| Formula | Space group | Case | Method | Remark | Result |
|---|---|---|---|---|---|
| Mg2Hg3Zn2Te7 | P1 | Al substituting for Zn (site 1 of 2), 1 in 4 | DFT (PBEsol) | - | substitution energy E_sub 0.65 eV |
| L12 AuCu₃ | - | substitutional Ag impurity at the Au site (Ag_Au), 1 in 8 | r2SCAN+SOC | - | density of states within about 0.4 eV of the Fermi energy 0.285 states/eV per atom |
| Pb1 Sr3 Te4(110) slab | P4/mmm, #123 | 16.4 Å film | HSE06 hybrid DFT | - | ionization potential (IP) 4.89 eV |
| fergusonite yttrium niobate | - | substitutional Pd impurity at the Nb site (Pd_Nb), 1 in 8 | vdW-DF-C09 | - | net μ_spin per cell 1 μ_B; largest atomic spin magnetic moment 0.301 μ_B |
| N3 Y4(112̄0) slab | R3̄m, #166 | 8.6 Å film | r2SCAN+D3(BJ)-ATM | - | work function 2.88 eV |
| SrCaPb | Pnma | Ga substituting for Pb, 1 in 8 | DFT-LDA | doubtful: it includes the strain energy of another functional's geometry | substitution energy E_sub 1.26 eV |
| Ba2 Bi3 O2 Sr4(100) slab | I4/mmm, #139 | 7.6 Å film | WC | - | density of states within about 0.2 eV of the Fermi energy 0.586 states/eV per atom |
| B2PSb | R3m | Ge substituting for Sb, 1 in 7 | r2SCAN meta-GGA | - | lattice parameter a 3.431 Å; lattice parameter c 17.05 Å; mean dopant-site bond length (CN = 4) 2.077 Å; per-atom volume change ΔV/V0 -2.372 % |
| C4 Hf6 N3 Nb1 | Cm, #8 | neutral vacancy on the N sublattice (V_N) (site 2 of 3), 42-atom cell, from the pure elements | HSE06 hybrid DFT | doubtful: it includes the strain energy of another functional's geometry | defect formation energy 2.17 eV |
| In1 Ni2 Pd1 Sb1(112̄0) slab | P3m1, #156 | 6.3 Å film | DFT (PBEsol) | - | γ_surf 1.21 J m-2 |
| LaZnSi | I-4m2 | neutral La interstitial, 30-atom cell, from the pure elements | SOGGA | doubtful: it includes the strain energy of another functional's geometry | defect formation energy 2.18 eV |
| Zr4SiC2P | P-6m2 | - | r2SCAN+SOC | - | density of states within about 0.2 eV of the Fermi energy 0.315 states/eV per atom |
| Cu2 Sn3(0001) slab | P6₃/mmc, #194 | 12.6 Å film | BEEF-vdW | - | work function 4.34 eV |
| La1 O6 Os1 Rb2 | Fm3̄m, #225 | - | SCAN+rVV10 | doubtful: it includes the strain energy of another functional's geometry | E_form -2.12 eV atom⁻¹ |
| As2 Ca3 P1 | P6̄2m, #189 | - | MACE-MPA-0 (machine-learned potential) | - | elastic stiffness c44 28.67 GPa; polycrystalline Poisson's ratio ν (Hill average) 0.244; vL (polycrystal) 5.281 km s⁻¹; speed of sound (shear waves, polycrystal) 3.073 km s⁻¹; elastic Debye temperature θD 344.1 K |
| Nb1 O11 Pb1 Ta1 V2 | R3m, #160 | - | HSE06 hybrid DFT | - | median optical excitation energy 7.938 eV |
| Co3 Ge4 Ru1 Sr2 | C222, #21 | - | SOGGA11 | - | density of states within about 0.4 eV of the Fermi energy 0.634 states/eV per atom |
| Fe4 Ni1 Pt4(100) slab | I4/mmm, #139 | 8.1 Å film | DFT (PBEsol) | - | γ_surf 2.52 J m-2 |
| Cd2 Hg2 S1 Se3 | Pm, #6 | substitutional Br impurity at the S site (Br_S), 1 in 4 | DFT-LDA | - | substitution energy E_sub 0.08 eV |
| SrRuAgP | P4/nmm | (100) surface, 6.0 Å film | MACE-MPA-0 (machine-learned potential) | - | γ_surf 0.93 J m-2 |
| Cd2 Hg1 S1 Te4 Zn2 | C2, #5 | - | r2SCANh | - | calculated energy band gap 1.51 eV |
| V2CrGaO6 | R3 | - | r2SCAN+rVV10 | - | largest atomic spin magnetic moment 2.437 μ_B |
| Ba1 Be2 N2 | I4/mcm, #140 | neutral vacancy on the N sublattice (V_N), 30-atom cell, from the pure elements | HSE06 hybrid DFT | doubtful: it includes the strain energy of another functional's geometry | defect formation energy 4.30 eV |
| Ga5 Pt1 Rh4 | P4/mmm, #123 | - | HSE06 hybrid DFT | - | density of states within about 0.2 eV of the Fermi energy 0.246 states/eV per atom |